DFT results

When ScIrSi [Pnma] is calculated with r²SCAN with spin–orbit coupling (remark: The undoped crystal's own electrons and holes change the coefficient by 10 μV/K or more up to 10²¹ per cm³ at 300 K, up to 10²¹ at 600 K and up to 10²¹ at 900 K, and the second set's often at heavier doping and lower temperature too. Those values, of which some even have their sign reversed, hang on the overlap, and on giving electrons and holes the same relaxation time. HSE06 gives these bands no gap), the Seebeck coefficient S (undoped, DOS scattering, 300 K) is 1 uV/K, the Seebeck coefficient S (undoped, DOS scattering, 600 K) is -3 uV/K and the Seebeck coefficient S (undoped, DOS scattering, 900 K) is -8 uV/K.
We ran r²SCAN with spin–orbit coupling on Tb2O2Te [I4/mmm] and found that its Seebeck coefficient S (undoped, DOS scattering, 900 K) is 369 uV/K.
When tetragonal thallium monosulfide [I4/mcm] is calculated with r²SCAN with spin–orbit coupling (remark: The undoped crystal's own electrons and holes change the coefficient by 10 μV/K or more up to 10¹⁸ per cm³ at 600 K and up to 10¹⁹ at 900 K, and the second set's often at heavier doping and lower temperature too. Those values, of which some even have their sign reversed, hang on the gap, and on giving electrons and holes the same relaxation time. r2SCAN usually makes a gap too narrow. HSE06 gives these bands a gap of 1.04 eV), the Seebeck coefficient S (undoped, DOS scattering, 300 K) is 58 uV/K, the Seebeck coefficient S (undoped, DOS scattering, 600 K) is 58 uV/K and the Seebeck coefficient S (undoped, DOS scattering, 900 K) is 67 uV/K.
We ran HSE06 with spin–orbit coupling on ordered Bi2Te1.5Se1.5 [Cm] and found that its Seebeck coefficient S (undoped, DOS scattering, 300 K) is -294 uV/K, its Seebeck coefficient S (undoped, DOS scattering, 600 K) is -196 uV/K and its Seebeck coefficient S (undoped, DOS scattering, 900 K) is -152 uV/K.
We ran r²SCAN with spin–orbit coupling on Hf2TlC MAX phase (remark: The undoped crystal's own electrons and holes change the coefficient by 10 μV/K or more up to 10²¹ per cm³ at 300 K, up to 10²¹ at 600 K and up to 10²¹ at 900 K, and the second set's often at heavier doping and lower temperature too. Those values hang on the overlap, and on giving electrons and holes the same relaxation time. r2SCAN can close a real gap. HSE06 gives these bands no gap) and found that its Seebeck coefficient S (undoped, DOS scattering, 300 K) is -6 uV/K, its Seebeck coefficient S (undoped, DOS scattering, 600 K) is -9 uV/K and its Seebeck coefficient S (undoped, DOS scattering, 900 K) is -9 uV/K.
We ran r²SCAN with spin–orbit coupling on Tl2SnO3 [Pnma] and found that its Seebeck coefficient S (undoped, DOS scattering, 900 K) is -694 uV/K.
We ran r²SCAN with spin–orbit coupling on YAuGe [P6_3mc] (remark: The undoped crystal's own electrons and holes change the coefficient by 10 μV/K or more up to 10²⁰ per cm³ at 300 K, up to 10²⁰ at 600 K and up to 10²⁰ at 900 K, and the second set's often at heavier doping and lower temperature too. Those values, of which some even have their sign reversed, hang on the overlap, and on giving electrons and holes the same relaxation time. r2SCAN can close a real gap. HSE06 gives these bands no gap) and found that its Seebeck coefficient S (undoped, DOS scattering, 300 K) is 99 uV/K, its Seebeck coefficient S (undoped, DOS scattering, 600 K) is 62 uV/K and its Seebeck coefficient S (undoped, DOS scattering, 900 K) is 48 uV/K.
We ran r²SCAN with spin–orbit coupling on iridium(III) bromide [C2/m] and found that its Seebeck coefficient S (undoped, DOS scattering, 900 K) is -260 uV/K.